DFT results

In₂GaAlP₄ (R3m, #160) was studied in PBEsol (remark: doubtful), where its total (electronic + ionic) dielectric constant equals 12.9.